crystal  system  method  remark  QTAIM charge of Xe [e]  maximum atomic displacement of the glass [Å]  glass-network distortion energy ΔE_dist [eV]
GeS2 in non-crystalline form  one Xe atom, at rest in the deepest energy well of a single cell, centered 3.81 Å from the closest atom of the undisturbed matrix, with a closest contact of 3.88 Å between Xe and S  r2SCAN+rVV10  a learned potential made the glass  0.01  0.10  0.01